DFT results

| compound | space group | theory | volume [Å³/atom] |
|---|---|---|---|
| calcium lanthanum niobium oxide CaLa2Nb2O9 | I4/mmm | MACE-MPA-0 (machine-learned potential) | 14 |